{"formula": "KCNSe", "sg": "P2_1/c", "case": "(010) face, 11.2 Å thin film", "xc": "LDA", "electron affinity [eV]": 2.21}